DFT results

compound & symmetry & system & theory & remark & result & measured \\
\hline
HfO$_2$ & - & thin (100)-oriented layer, about 12 Å thick, with selenium in place of the outermost oxygen & PBEsol & - & nearest-neighbor distance averaged over all atoms 2.108 angstrom; geometric thickness (center to center of the outermost atoms) 12.80 angstrom; minimum distance d$_{min}$ from a substitution site to any atom in the rest of the slab 2.532 angstrom & - \\
NaAlGe & P4/nmm & (100) facet, film 12.4 angstroms in thickness & MS2 & doubtful: it includes the strain energy of another functional's geometry & surface formation energy 0.61 J m⁻² & - \\
wurtzite MgO & - & (11$\bar{2}$0) facet, film 16.5 angstroms in thickness & LDA & - & electron affinity χ 2.90 eV & MgO (Fm-3m): electron affinity 1 eV \\
ordered W$_{0.5}$Mo$_{0.5}$Se$_2$ & P$\bar{6}$m2 & bismuth-for-tungsten substitution ($\mathrm{Bi_{W}}$), +2.4% biaxial strain in the (0001) plane, 1/4 doping & PET-OMat-S (machine-learned potential) & doubtful: it includes the strain energy of another functional's geometry & substitution energy 4.62 eV & - \\
Ga$_5$InAs$_6$ & P3m1 & neutral indium-on-gallium antisite defect ($\mathrm{In_{Ga}}$) (site 3 of 5), periodic cell with 36 atoms & r2SCAN & - & average outward breathing displacement of the defect's nearest neighbours 0.134 angstrom; greatest distance moved by any host atom 0.142 angstrom & - \\
Ti2NiSn & Ama2 & (100) surface, 9.1 Å film & r2SCAN & - & workfunction 4.21 eV & - \\
Ni4CuAuIn6 & Immm & - & PET-OMat-S (machine-learned potential) & - & V/N 18.7 Å^3/atom & - \\
Li2PbTa2O7 & I4/mmm & - & PBEsol & - & theoretical maximum bandgap in the neighbourhood of the Fermi energy 2.256 eV; theoretical E$_{LUMO}$ − E$_{HOMO}$ 2.256 eV & - \\